DFT results

Calculations on ordered Ta0.5Nb0.5CoP (Pmn21, no. 31) with PBEsol yield a formation energy per atom of -0.98 eV per atom.
Calculations on Li2MgIn (Fm-3m, no. 225) with r²SCAN+SOC (remark: doubtful: it includes the strain energy of another functional's geometry) yield a formation energy per atom of -0.27 eV per atom.
With SOGGA11, we obtain for Ni5Al3 (Cmmm, no. 65) (remark: doubtful: it includes the strain energy of another functional's geometry) a formation energy per atom of -0.49 eV per atom.
With PET-OMat-S (machine-learned potential), we obtain for MnCr3Co4Ge4 (C2/m, no. 12) a formation energy per atom of -0.13 eV per atom.
In experiments on CaSO4 (Cmcm), the formation enthalpy is -1432.7 kJ/mol, or -2.4748 eV/atom (298 K). With revTPSS, we obtain for monazite-type CaSO4 (remark: doubtful: it includes the strain energy of another functional's geometry) a formation energy per atom of -2.17 eV per atom.
Calculations on ordered In0.8Al0.2Sb (I-4m2, no. 119) with BEEF-vdW (remark: doubtful: it includes the strain energy of another functional's geometry) yield a formation energy per atom of -0.09 eV per atom.
With HSE06, we obtain for Sc3Cd2InO8 (Cm, no. 8) (remark: doubtful: it includes the strain energy of another functional's geometry) a formation energy per atom of -2.50 eV per atom.
Calculations on ordered CdS0.6Se0.4 (Immm, no. 71) with r²SCAN+SOC (remark: doubtful: it includes the strain energy of another functional's geometry) yield a formation energy per atom of -0.70 eV per atom.
With HSE06, we obtain for Ba2SrCaS4 (P2/m) a formation energy per atom of -2.29 eV per atom.
With HSE06, we obtain for a sheet of CdMn2Br6 (C2/m) (1 layer) (remark: doubtful: it includes the strain energy of another functional's geometry) a formation energy per atom of -1.27 eV per atom.
Calculations on IrCoGe4 (P4/mmm, no. 123) with r²SCAN yield a formation energy per atom of -0.10 eV per atom.
Calculations on Ag2Te2Se (C2/m, no. 12) with PBEsol yield a formation energy per atom of 0.03 eV per atom.